Simulation summary

Formula  Space group  Method  Remark  Result  experiment
K2HfBr2Cl4  C2/m  r2SCAN+rVV10 shifted to the HSE06 gap  -  onset of direct absorption at 1 per μm 5.08 eV; theoretical onset above band gap 0.03 eV; onset of direct absorption at 10 per μm 5.18 eV; direct absorption at 589 nm 0.00 per μm; efficiency of an ideal solar cell 0.5 μm thick by direct absorption 0.0 %  -
monoclinic Y2TiRh2  No. 15  DFT-r2SCAN  -  energy of formation -0.74 eV per atom  -
monoclinic Sm3Si2O6Cl5  No. 12  DFT-r2SCAN  -  elastic constant (C46) 0.7 GPa  -
monoclinic C5H6N2OS  No. 14  r2SCAN+rVV10  -  nearest neighbours (H–N) 1.03 Å; nearest neighbours (C–H) 1.08 Å; nearest neighbours (C–O) 1.24 Å; nearest neighbours (C–N) 1.35 Å; nearest neighbours (C–C) 1.36 Å; nearest neighbours (C–S) 1.67 Å  -
CsCoTiSe3  P21/m  r2SCAN+rVV10  -  energy of formation -1.13 eV per atom  -
hexagonal Pd6Ge2P  No. 189  DFT-r2SCAN  -  mean Bader charge (Pd) -0.13 e; mean Bader charge (Ge) 0.41 e; mean Bader charge (P) -0.06 e  -
CeCl3F  C2/m  DFT-HSE06  -  theoretical least direct gap 2.17 eV; theoretical band gap with spin-orbit coupling 1.96 eV; theoretical least direct gap with spin-orbit coupling 1.99 eV  -
CdI2-type vanadium dichloride  -  r2SCAN+U+rVV10  -  shear modulus 14.5 GPa; Young's modulus 36.5 GPa; Poisson ratio 0.26; density 3.13 g/cm³; hydrostatic bulk modulus 22.2 GPa; universal anisotropy index 2.9  density = 3.09 g/cm³ (293 K), bulk modulus = 22.5 GPa
Ca2Sn  P63/mmc  DFT-r2SCAN  -  nearest neighbours (Ca–Sn) 3.10 Å  -
orthorhombic MgBr2·H2O  No. 62  DFT-HSE06  -  theoretical band gap 5.77 eV  -
trigonal AgUI6  No. 162  r2SCAN+rVV10  -  hole mass (in the ab plane) 2.6 m_e; hole mass (along c) 1.4 m_e  -
orthorhombic YCuMgSe3  No. 63  DFT-r2SCAN  -  nearest neighbours (Cu–Se) 2.42 Å; nearest neighbours (Y–Se) 2.83 Å; nearest neighbours (Mg–Se) 2.85 Å  -
tetragonal Nb2Ir2GaSb  No. 122  DFT-r2SCAN  -  mean Bader basin volume (Nb) 14.6 Å³; mean Bader basin volume (Ir) 23.9 Å³; mean Bader basin volume (Ga) 15.3 Å³; mean Bader basin volume (Sb) 21.4 Å³  -
cubic YScRhCu  No. 216  DFT-r2SCAN  -  mean Bader charge (Y) 1.58 e; mean Bader charge (Sc) 1.52 e; mean Bader charge (Rh) -1.99 e; mean Bader charge (Cu) -1.11 e  -
monoclinic Y6SbAs2Se3  No. 12  r2SCAN+rVV10  -  nearest neighbours (Y–As) 2.84 Å; nearest neighbours (Y–Se) 2.87 Å; nearest neighbours (Y–Sb) 2.97 Å  -
rhombohedral CaCu3S3  No. 148  DFT-r2SCAN  -  unscreened plasma energy of free electrons 2.39 eV; least unscreened plasma energy over polarisations 1.51 eV; lowest plasmon 1.49 eV; width of clear window above plasmon 0.46 eV; sunlight absorbed by an opaque piece 68 %; daylight through a 10 nm film 86 %  -
tetragonal Nb2VAu2  No. 139  DFT-r2SCAN  -  bulk modulus 189 GPa  -
tetragonal MgTiPdIn  No. 99  DFT-r2SCAN  -  energy of formation -0.42 eV per atom  -
tetragonal KPbLaCl6  No. 102  r2SCAN+rVV10  -  energy above hull 104 meV/atom; cohesive energy 3.98 eV/atom; density 3.25 g/cm³; formation energy with spin-orbit coupling -2.153 eV/atom  -
monoclinic Cs3La2CeSe6  No. 12  r2SCAN+rVV10  -  distance to the next valence band of its spin 1.55 eV; distance to the valence top of the other spin 1.52 eV  -
orthorhombic BaRhSi2  No. 63  DFT-r2SCAN  -  unscreened plasma energy of free electrons 4.12 eV; least unscreened plasma energy over polarisations 2.51 eV; lowest plasmon 12.87 eV; plasmonic quality −ε1/ε2 at 633 nm 0.08; sunlight absorbed by an opaque piece 49 %; daylight through a 10 nm film 45 %  -
LaCrS3  Pnma  DFT-r2SCAN  -  distance to the next valence band of its spin 0.12 eV  -
monoclinic SrTa2S6  No. 12  DFT-HSE06  -  theoretical least direct gap 2.18 eV; theoretical band gap with spin-orbit coupling 1.98 eV; theoretical least direct gap with spin-orbit coupling 2.17 eV  -
Ba2PdCuAl4  Amm2  DFT-r2SCAN  -  states at the Fermi level 0.48 per eV per atom  -
TiOSCl6  P-1  r2SCAN+U+rVV10 shifted to the HSE06 gap  -  refractive index at 589 nm (at 33° from b) 1.90; refractive index at 589 nm (at 29° from c) 2.09; refractive index at 589 nm (at 61° from c) 2.13  -
BaCuBr3  P21/c  r2SCAN+rVV10  -  quadrupole coupling size (Cu) 21.8 MHz; highest NQR line (Cu) 11.6 MHz  -
BeCN2  I-42d  DFT-r2SCAN  -  gap slope with pressure -24.6 meV/GPa; theoretical gap slope with log volume 2.19 eV; theoretical least direct gap slope with log volume 1.60 eV; hydrostatic bulk modulus 89.1 GPa  -
hexagonal Ti6NiSb2  No. 189  DFT-r2SCAN  metallic, and in good metals electrons carry most of the heat  bulk over shear modulus 1.85; longitudinal sound speed 5.81 km/s; transverse sound speed 3.25 km/s; mean sound speed 3.62 km/s; Debye temperature 416 K; minimum lattice thermal conductivity 1.0 W/(m K)  -
monoclinic BaCoCr2O8  No. 12  r2SCAN+U  -  field gradient Vzz (Ba) -16.0 ×10²¹ V/m²; field gradient's asymmetry (Ba) 0.03; quadrupole coupling size (Ba) 91.5 MHz; highest NQR line (Ba) 45.8 MHz; field gradient Vzz (Co) 9.15 ×10²¹ V/m²; field gradient's asymmetry (Co) 0.50  -
tetragonal BaTcO4  No. 88  DFT-r2SCAN  -  hole mass (in the ab plane) 4.2 m_e  -
monoclinic Cs2Hg3Cl8  No. 12  DFT-HSE06  -  theoretical band gap 4.19 eV  -
orthorhombic Co4Ir5  No. 71  DFT-r2SCAN  -  energy of formation 0.07 eV per atom  -